{"compound": "Mn₂GeCl₆", "space_group": "C2/m", "method": "r²SCAN+U+rVV10", "V_zz(Mn) [×10²¹ V/m²]": -1.52, "EFG asymmetry parameter η at the Mn site": 0.19, "magnitude of the Mn quadrupole coupling constant [MHz]": 12.2, "highest nuclear quadrupole resonance frequency of manganese [MHz]": 3.62, "V_zz(Ge) [×10²¹ V/m²]": -2.19, "EFG asymmetry parameter η at the Ge site": 0.33}